Computed values

Compound; Space group; Theory; Result
TaCoGa₂ intermetallic; P4/mmm; DFT-r2SCAN; "average QTAIM charge of Ta 0.54 e; average QTAIM charge of Co -0.36 e; average QTAIM charge of Ga -0.09 e"
Zr₆NbIn₅ intermetallic; Cmmm; DFT-r2SCAN; "average QTAIM charge of Zr 0.89 e; average QTAIM charge of Nb -0.47 e; average QTAIM charge of In -0.97 e"
Ga3AsS3; Cm; DFT-r2SCAN; "average QTAIM charge of Ga 1.13 e; average QTAIM charge of As -0.77 e; average QTAIM charge of S -0.87 e"
Ta3NbW2; P4/mmm; DFT-r2SCAN; "average QTAIM charge of Ta 0.46 e; average QTAIM charge of Nb 0.13 e; average QTAIM charge of W -0.75 e"
lanthanum chromium germanide (LaCrGe₃); P6₃/mmc; DFT-r2SCAN; "average QTAIM charge of La 1.51 e; average QTAIM charge of Cr 0.70 e; average QTAIM charge of Ge -0.74 e"
Mg₃Pd₄Al₂ intermetallic; P3̄m1; DFT-r2SCAN; "average QTAIM charge of Mg 1.57 e; average QTAIM charge of Pd -1.83 e; average QTAIM charge of Al 1.31 e"
copper telluride (CuTe); P4/nmm; r2SCAN+rVV10; "average QTAIM charge of Cu 0.17 e; average QTAIM charge of Te -0.17 e"
lanthanum gallium germanide (La₃Ga₄Ge₄); Immm; DFT-r2SCAN; "average QTAIM charge of La 1.43 e; average QTAIM charge of Ga -0.23 e; average QTAIM charge of Ge -0.84 e"